orthorhombic Sn₄Cu (Ccce) | r²SCAN | electronic density of states near the Fermi level (within about 0.2 eV) 0.390 states/eV per atom